formula  case  functional  largest O-H bond length inside the adsorbate [Å]
H2O adsorbed on Rh(111) with a precoverage of 3.0 CH2CHCH2 nm⁻²  1.01 nm² cell  rev-vdW-DF2  0.99